DFT results

compound & case & method & remark & transition level above valence band of 4H-SiC (+1/0) [eV] \\
\hline
extra hydrogen atom in an interstitial position near the SiO2/SiC(1-100) boundary (4H polytype) & 2.9 Å into the 4H-SiC from interface 1, bonded to 1 C + 1 Si at charge +1, bonded to 3 Si at charge -1 & HISS & one site in one model; a metastable level in HSE06; the same calculation in HSE06 missed its lab check & 2.82 \\